{"compound": "C5NbSi3W", "space_group": "P3m1, no. 156", "method": "GGA-PBEsol", "formation energy [eV per atom]": 0.13}
{"compound": "CuBr2 (copper dibromide)", "space_group": "C2/m, no. 12", "method": "DFT-LDA", "formation energy [eV per atom]": -0.62, "lab value": "formation enthalpy -141 kJ/mol"}
{"compound": "AsHInNa", "space_group": "P63mc, no. 186", "method": "MACE-MPA-0 (machine-learned potential)", "formation energy [eV per atom]": -0.28}
{"compound": "ordered Cd0.125Zn0.875S0.625Se0.375", "space_group": "P3m1, no. 156", "method": "SevenNet-0 (machine-learned potential)", "formation energy [eV per atom]": -0.74}
{"compound": "C4Cl3CoO4Pb", "space_group": "R3, no. 146", "method": "r2SCAN meta-GGA", "remark": "doubtful: it includes the strain energy of another functional's geometry", "formation energy [eV per atom]": -0.76}
{"compound": "Hf3Zr2TaN6", "space_group": "P3m1", "method": "DFT-LDA", "remark": "doubtful: it includes the strain energy of another functional's geometry", "formation energy [eV per atom]": -2.02}
{"compound": "CdMnNbO6Zn", "space_group": "P1, no. 1", "system": "FM", "method": "r2SCAN meta-GGA", "formation energy [eV per atom]": -2.09}
{"compound": "La5As4P", "space_group": "I4/mmm", "method": "GGA-PBEsol", "formation energy [eV per atom]": -1.54}
{"compound": "C7Nb3Si4", "space_group": "R3m, no. 160", "method": "GGA-PBEsol", "formation energy [eV per atom]": 0.03}
{"compound": "AgAlCd2S4", "space_group": "Aem2, no. 39", "method": "SevenNet-0 (machine-learned potential)", "formation energy [eV per atom]": -0.67}
{"compound": "MgPt2", "space_group": "Fd-3m, no. 227", "method": "LAK", "remark": "doubtful: it includes the strain energy of another functional's geometry", "formation energy [eV per atom]": -0.52}
{"compound": "MnNi2Co3", "space_group": "C2/m", "method": "MACE-MPA-0 (machine-learned potential)", "formation energy [eV per atom]": 0.03}
{"compound": "Ta2Co3Ir", "space_group": "R-3m", "method": "DFT-LDA", "remark": "doubtful: it includes the strain energy of another functional's geometry", "formation energy [eV per atom]": -0.28}
{"compound": "CoPu2", "space_group": "P-62m, no. 189", "method": "r2SCAN meta-GGA", "remark": "doubtful: it relaxed to a cell whose proportions differ from the given one's by over 8%", "formation energy [eV per atom]": -0.02}
{"compound": "CaF6Sn", "space_group": "Fm-3m, no. 225", "method": "r2SCAN-L", "formation energy [eV per atom]": -3.16}
{"compound": "IrNi3Si2", "space_group": "P-6m2", "method": "PET-OMat-S (machine-learned potential)", "formation energy [eV per atom]": -0.44}
{"compound": "Ag4La5Zn", "space_group": "P4/mmm, no. 123", "method": "GGA-PBEsol", "formation energy [eV per atom]": -0.24}
{"compound": "Fe5Co6In", "space_group": "Immm", "method": "HSE06 hybrid DFT", "remark": "doubtful: it includes the strain energy of another functional's geometry", "formation energy [eV per atom]": -0.30}
{"compound": "PSbSiZn", "space_group": "I212121, no. 24", "method": "vdW-DF3-opt2", "formation energy [eV per atom]": -0.06}
{"compound": "Al2CoMn", "space_group": "P4/mmm, no. 123", "method": "GGA-PBEsol", "formation energy [eV per atom]": -0.40}
{"compound": "AgS2Tb", "space_group": "R-3m, no. 166", "method": "MACE-MPA-0 (machine-learned potential)", "formation energy [eV per atom]": -1.29}
{"compound": "AuBaLaTe3", "space_group": "Cmcm, no. 63", "method": "GGA-PBEsol", "formation energy [eV per atom]": -1.31}
{"compound": "S6Sc2Ta3", "space_group": "R32, no. 155", "method": "PET-MAD-S 1.6 (machine-learned potential)", "formation energy [eV per atom]": -1.52}
{"compound": "GaGeZn2", "space_group": "Pmma, no. 51", "method": "r2SCAN meta-GGA", "remark": "doubtful: it relaxed to a cell whose proportions differ from the given one's by over 8%", "formation energy [eV per atom]": 0.18}
{"compound": "AuCa2P", "space_group": "Cmcm, no. 63", "method": "GGA-PBEsol", "formation energy [eV per atom]": -0.84}
{"compound": "Ge3PbSi2", "space_group": "C222, no. 21", "method": "GGA-PBEsol", "formation energy [eV per atom]": 0.16}
{"compound": "Co5Ni3Ru2", "space_group": "Amm2", "method": "SevenNet-0 (machine-learned potential)", "formation energy [eV per atom]": 0.09}
{"compound": "GeS5Sr4", "space_group": "I4/m, no. 87", "method": "r2SCAN meta-GGA", "formation energy [eV per atom]": -1.96}
{"compound": "CoMnPtV", "space_group": "Pmmm, no. 47", "method": "r2SCAN meta-GGA", "remark": "doubtful", "formation energy [eV per atom]": -0.43}
{"compound": "Rb3SbSeTe3", "space_group": "R3m", "method": "GGA-PBEsol", "formation energy [eV per atom]": -0.67}
{"compound": "BGaP2", "space_group": "P-4m2, no. 115", "method": "r2SCAN meta-GGA", "formation energy [eV per atom]": -0.27}
{"compound": "C6H18Br2N2Pd", "space_group": "C2/m", "method": "rVV10", "formation energy [eV per atom]": -0.31}